Calculated properties

formula, system, theory, remark, result
GaN with an a-Ta0.7Pr0.3O2.2 overlayer, -, r2SCAN with hybrid band edges, a learned potential made the glass; this method failed a lab check: barrier for electrons; 4f levels left out, "conduction band offset (CBO, Ta0.7Pr0.3O2.2 relative to GaN) 1.409 eV"
Ni3Ge(100) (Pm-3m)/ZnO(10-10) (P63mc) contact, -, r2SCAN+rVV10 with HSE06 band edges, this method failed a lab check: a barrier's change between two metals on one substrate, n-type SBH 0.27 eV; p-type SBH 2.25 eV
Bi_Si at the TiSi(101)/Si(001) interface, 1.69×10¹⁴ per cm², HSE06, a nearly equal site gives another shift; an idealized interface; the same calculation in r2SCAN failed its lab check, "electron SBH 0.25 eV; φ_B,p 0.91 eV"
Co(110) (Fm-3m)/BN(110) (F-43m) contact, -, r2SCAN+rVV10 with HSE06 band edges, this method failed a lab check: a barrier's change between two metals on one substrate, n-type SBH 3.33 eV; p-type SBH 2.46 eV